Simulation summary

Calculations on tetrakis(ethylmethylamido)hafnium adsorbed on TiN (100), bare (lateral cell area: 1.16 nm²) with r2SCAN+rVV10 (remark: crowded by its periodic images) yield a shortest distance from the molecule's Hf to the surface's N of 2.28 Å, a shortest distance from the molecule's N to the surface's Ti of 2.34 Å, a Δd$_{max}$(Hf–N)/d$_{0}$ upon adsorption of 8 % and a Q$_{Bader}$(adsorbate) of -0.24 e.